First-principles data

Formula; Space group; System; Method; Near-Fermi-level density of states (DOS, window half-width ≈ 0.2 eV) [states/eV per atom]
ZrSi; Pnma; at the lattice parameters of TiSi; LAK; 0.192